Computed values

Na2Ti8RuVO22 [P1, No. 1] | r2SCAN+U | magnetization M 0.0 μ_B/atom